Formula  Symmetry  System  Method  Remark  Result
wurtzite gallium nitride  -  C replacing Ga adjacent to C replacing Ga  HSE06  shallow levels aren't counted  highest stable charge 3 e; lowest stable charge -2 e
α-Al2O3  R-3c  La on Al's site next to Mg on Al's site  HSE06  shallow levels aren't counted  highest stable charge 2 e; lowest stable charge -1 e
β-gallium(III) oxide  C2/m, #12  Li replacing Ga adjacent to H at an interstitial site  HSE06  the host may rearrange around Li_Ga–H_i(+2); shallow levels aren't counted  highest stable charge 2 e
diamond cubic silicon  -  F at an interstitial site adjacent to F at an interstitial site  HSE06  shallow levels aren't counted  highest stable charge 2 e; lowest stable charge 0 e
monoclinic HfO2  P21/c  F on O's site next to Ti on Hf's site  HSE06  shallow levels aren't counted  highest stable charge 1 e; lowest stable charge -1 e
4H-silicon carbide  P63mc, #186  C antisite on the Si site adjacent to a C antisite on the Si site  HSE06  shallow levels aren't counted  highest stable charge 2 e; lowest stable charge 0 e
IGZO  P2/m, #10  N replacing O adjacent to a missing Zn atom, alloy in an ordered configuration  HSE06  the host may rearrange around N_O–v_Zn(+5); N_O–v_Zn(+5) may not be converged; N_O–v_Zn can rearrange into a lower defect; shallow levels aren't counted  highest stable charge 5 e
zinc-blende boron nitride  -  S replacing N adjacent to a missing N atom  HSE06  S_N–v_N can rearrange into a lower defect; shallow levels aren't counted  highest stable charge 2 e
monoclinic zirconium dioxide  -  N replacing O adjacent to a missing O atom  HSE06  the host may rearrange around N_O–v_O(+7); N_O–v_O(+7) may not be converged; shallow levels aren't counted  highest stable charge 7 e
carbon  Fd-3m, #227  Be on a lattice site adjacent to O on a lattice site  HSE06  shallow levels aren't counted  highest stable charge 1 e; lowest stable charge -2 e
α-quartz silica  -  Hf replacing Si adjacent to a missing O atom  HSE06  Hf_Si–v_O(+2) may not be converged; shallow levels aren't counted  highest stable charge 2 e